Simulation summary

WBaO₄-II, (100) surface plane, top layer O, then O, O, O and Ba₂W₂, from the bulk band edges by r²SCAN -> ionization potential 7.18 eV
Ba2Bi2O2Se3 (C2/m), (010) surface, ending in Se (out of Ba2Bi2O2Se3) over Ba2Bi2O2Se2 (out of Ba2Bi2O2Se3) and Ba2Bi2O2Se3, from the bulk band edges by HSE06 -> ionization potential 5.30 eV
calcium manganese iron oxide Ca₃MnFe₂O₈ (P2₁, no. 4), (100) surface plane, top layer 2 O, then O, from the bulk band edges by r2SCAN+U -> ionization potential 6.31 eV
silver iron vanadium oxide Ag₃FeV₂O₈ (C2/c, no. 15), (11-4) surface plane, top layer O, then O and O, from the bulk band edges by r2SCAN+U -> ionization potential 6.89 eV
MgZnSi2As4 (I-4), (001) surface, ending in half a plane of As over ZnSi, from the bulk band edges by HSE06 -> ionization potential 5.76 eV
Co₃Sb₄O₆F₆ (R3, no. 146), (02-21) surface plane, top layer half a layer of O₂F₂, then 2 Sb, from the bulk band edges by HSE06 -> ionization potential 6.77 eV
Bi₂TbO₄Br (P4/mmm, no. 123), (102) surface plane, top layer O, then O and Bi, from the bulk band edges by HSE06 (remark: 4f levels left out) -> ionization potential 6.33 eV
calcium niobium nitride Ca₂NbN₃ (C2/c, no. 15), (20-1) surface plane, top layer N, then Ca₂NbN, from the bulk band edges by r²SCAN -> ionization potential 3.53 eV
Ge5Si11 (P1), (001) surface, ending in half a plane of Ge over Si, Ge and Si, from the bulk band edges by HSE06 -> ionization potential 5.10 eV
gadolinium copper oxide Gd₂CuO₄ (Cmce, no. 64), (100) surface plane, top layer half a layer of CuO₂, then Gd, from the bulk band edges by HSE06 -> ionization potential 6.81 eV
CsSbSe₂ (P2₁/c, no. 14), (110) surface plane, top layer CsSe, then SbSe, from the bulk band edges by HSE06 -> ionization potential 4.54 eV
Rb3W2Cl9 (P63/mmc), (0001) surface, ending in Rb over 3 Cl, from the bulk band edges by HSE06 -> ionization potential 5.33 eV
rock-salt MgSe (Fm-3m, no. 225), (311) surface plane, top layer half a layer of Mg, then Se, from the bulk band edges by HSE06 -> ionization potential 5.39 eV
strontium molybdenum oxide Sr₂MoO₄ (Pbca, no. 61), (010) surface plane, top layer O, then Sr, from the bulk band edges by r2SCAN+U -> ionization potential 2.35 eV
Si2Se3S (Cm), (20-1) surface, ending in Se over Se and 2 Si, from the bulk band edges by r2SCAN+rVV10 -> ionization potential 5.84 eV
Pr3NS3 (Pnma), (001) surface, ending in S over S, Pr, Pr, Pr, NS, NS, Pr, Pr, Pr, S, S, S, S and 2 Pr, from the bulk band edges by r²SCAN (remark: 4f levels left out) -> ionization potential 5.60 eV
copper beryllium gallium selenide CuBe₂GaSe₄ (I-42m, no. 121), (110) surface plane, top layer Be₂Se₂, then CuGaSe₂, from the bulk band edges by HSE06 -> ionization potential 6.07 eV
GaSi₃C₃N (Pm, no. 6), (10-1) surface plane, top layer Ga, then C, from the bulk band edges by HSE06 -> ionization potential 6.49 eV
zinc scandium selenide ZnSc₂Se₄ (Fd-3m, no. 227), (110) surface plane, top layer half a layer of ScSe₂, then ZnScSe₂, from the bulk band edges by HSE06 -> ionization potential 6.23 eV
CeB₂O₄Cl (P-1, no. 2), (001) surface plane, top layer Cl, then Ce, from the bulk band edges by r2SCAN+U -> ionization potential 6.35 eV
Zn4TeSe3 (R3m), (10-116) surface, ending in Zn4TeSe3 over Zn4TeSe3, from the bulk band edges by HSE06 -> ionization potential 5.45 eV
CoSF (P2/m, no. 10), (001) surface plane, top layer half a layer of F, then half a layer of Co, half a layer of F and S, from the bulk band edges by r²SCAN -> ionization potential 5.99 eV
corundum-type In₂O₃ (R-3c, no. 167), (0001) surface plane, top layer In, then 3 O, from the bulk band edges by HSE06 -> ionization potential 7.34 eV [observed: In2O3 (Ia-3): ionisation energy = 8.15 eV]
barium iridium oxide Ba₇Ir₆O₁₉ (C2/m, no. 12), (201) surface plane, top layer BaO, then Ir, from the bulk band edges by r²SCAN -> ionization potential 3.59 eV